Compound & Symmetry & Method & Remark & Result & experiment \\
\hline
Bi(BF4)3 & P63/m & HSE06 & - & clamped-ion dielectric permittivity ε(∞) 2.07; refractive index (RI) 1.44; birefringence magnitude 0.030; sub-gap reflectivity R 0.032; electronic polarisability 12.5 Å³ per formula unit & - \\
FeGaIrO$_{6}$ & P$\bar{3}$1c, no. 163 & HSE06 & - & clamped-ion dielectric permittivity ε(∞) 9.72; refractive index (RI) 3.12; birefringence magnitude 0.094; sub-gap reflectivity R 0.265; electronic polarisability 16.6 Å³ per formula unit & - \\
Br$_{3}$Hg$_{2}$Te & P2$_{1}$/c, no. 14 & HSE06 & - & clamped-ion dielectric permittivity ε(∞) 5.62; refractive index (RI) 2.37; birefringence magnitude 0.344; sub-gap reflectivity R 0.165; electronic polarisability 26.7 Å³ per formula unit & - \\
GeHfS$_{3}$ & Pnma, no. 62 & r²SCAN and r²SCAN+rVV10 & - & clamped-ion dielectric permittivity ε(∞) 7.20; phonon contribution to the static permittivity 8.52; refractive index (RI) 2.68; birefringence magnitude 0.452; sub-gap reflectivity R 0.209; electronic polarisability 18.5 Å³ per formula unit & - \\
BBaF$_{6}$In & P1, no. 1 & r2SCAN & - & clamped-ion dielectric permittivity ε(∞) 2.56; phonon contribution to the static permittivity 6.18; refractive index (RI) 1.60; birefringence magnitude 0.024; sub-gap reflectivity R 0.053; electronic polarisability 11.8 Å³ per formula unit & - \\
MoBr3 & P63/mcm & HSE06 & - & clamped-ion dielectric permittivity ε(∞) 4.24; refractive index (RI) 2.06; birefringence magnitude 0.468; sub-gap reflectivity R 0.120; electronic polarisability 14.8 Å³ per formula unit & - \\
CoO$_{4}$SrY & I4mm, no. 107 & HSE06 & - & clamped-ion dielectric permittivity ε(∞) 4.80; refractive index (RI) 2.19; birefringence magnitude 0.019; sub-gap reflectivity R 0.139; electronic polarisability 11.1 Å³ per formula unit & - \\
AuBa$_{2}$InO$_{4}$ & P4/mmm, no. 123 & HSE06 & - & clamped-ion dielectric permittivity ε(∞) 4.14; refractive index (RI) 2.04; birefringence magnitude 0.109; sub-gap reflectivity R 0.116; electronic polarisability 18.0 Å³ per formula unit & - \\
O$_{9}$Pb$_{3}$Ti$_{2}$Zr & Pmm2, no. 25 & r2SCAN & - & clamped-ion dielectric permittivity ε(∞) 5.84; phonon contribution to the static permittivity 78.2; refractive index (RI) 2.42; birefringence magnitude 0.069; sub-gap reflectivity R 0.172; electronic polarisability 30.1 Å³ per formula unit & - \\
Ga$_{2}$O$_{6}$SiSr & C2/c, no. 15 & r2SCAN & has imaginary modes & clamped-ion dielectric permittivity ε(∞) 2.97; refractive index (RI) 1.72; birefringence magnitude 0.086; sub-gap reflectivity R 0.071; electronic polarisability 12.9 Å³ per formula unit; highest polar LO phonon frequency 1106 1/cm & - \\
Ca$_{2}$Mn$_{2}$Si$_{4}$O$_{11}$(OH)$_{4}$·2H$_{2}$O & C2, no. 5 & HSE06 & - & clamped-ion dielectric permittivity ε(∞) 2.79; refractive index (RI) 1.67; birefringence magnitude 0.068; sub-gap reflectivity R 0.063; electronic polarisability 30.1 Å³ per formula unit & Ca2Mn2(Si4O11(OH)2)(OH)2(H2O)2 (ruizite): refractive index 1.663 (at 589 nm, least principal value) \\
silver dinitrate (Ag(NO$_{3}$)$_{2}$) & C2/c, no. 15 & HSE06 & - & clamped-ion dielectric permittivity ε(∞) 4.60; refractive index (RI) 2.14; birefringence magnitude 0.802; sub-gap reflectivity R 0.132; electronic polarisability 15.9 Å³ per formula unit & - \\
MgO$_{6}$PtSr$_{3}$ & R$\bar{3}$c, no. 167 & r2SCAN & - & clamped-ion dielectric permittivity ε(∞) 4.13; phonon contribution to the static permittivity 7.57; refractive index (RI) 2.03; birefringence magnitude 0.057; sub-gap reflectivity R 0.116; electronic polarisability 18.2 Å³ per formula unit & - \\
CuSbF6 & Fm-3m & HSE06 & - & clamped-ion dielectric permittivity ε(∞) 4.45; refractive index (RI) 2.11; birefringence magnitude 0.000; sub-gap reflectivity R 0.127; electronic polarisability 16.7 Å³ per formula unit & - \\
cubic silver metaniobate & - & HSE06 & - & clamped-ion dielectric permittivity ε(∞) 5.96; refractive index (RI) 2.44; birefringence magnitude 0.000; sub-gap reflectivity R 0.175; electronic polarisability 9.24 Å³ per formula unit & - \\
Ba$_{2}$S$_{3}$Zn & Pnma, no. 62 & r²SCAN and r²SCAN+rVV10 & - & clamped-ion dielectric permittivity ε(∞) 5.03; phonon contribution to the static permittivity 6.98; refractive index (RI) 2.24; birefringence magnitude 0.065; sub-gap reflectivity R 0.147; electronic polarisability 21.7 Å³ per formula unit & - \\